First-principles data

Formula, Space group, System, Method, Remark, Result, experiment
La3N4H3, Fm-3m, He in an interstitial position (He(i)), r²SCAN, -, He–host binding energy for a single guest atom -0.11 eV; effective volume of one added helium atom 4.5 Å³; M_tot(host cell + one He atom) − M_tot(host cell) 0.00 μ_B, -
CsCl-type SrO, -, -, HSE06, -, calculated minimum direct band gap 4.39 eV; calculated band gap in the presence of spin-orbit coupling 4.33 eV, "SrO (Fm-3m): band gap = 5.8 eV; SrO (NaCl type, Fm-3m): smallest direct gap = 5.79 eV (single crystal, 2 K, direct gap at X point)"
Mo12PtS24, P3m1, (01-13) surface plane, r2SCAN+rVV10, may be polar, E_surf 1.19 J/m2, -
Zr3SiO8, I-42m, -, r²SCAN, -, volume 10.8 Å³ per atom, -